First-principles data

Formula; Space group; Theory; Computed electronic band gap [eV]
MgIn2Te4; P-42m; HSE06; 1.60
SnPtS3Te; #8; LDA; 0.00